Calculated properties

According to r²SCAN, monoclinic ordered Hg0.5Zn0.5Se0.75Te0.25 [Pm] (remark: doubtful: the gap is so narrow that the bands may be inverted) has a mean electron mass of 0.03 m_e. At the GGA-PBEsol level, MgPt2Ga [P4/mmm] (remark: without LO-TO splitting) shows a top optical phonon of 304 cm-1. At the PBEsol+DMFT level, cubic ordered Ta0.75Nb0.25 [Fm-3m] shows a calculated band gap of 0.00 eV. According to r²SCAN, kutnahorite (MnCaC2O6) has a net moment of 0.50 μB/atom.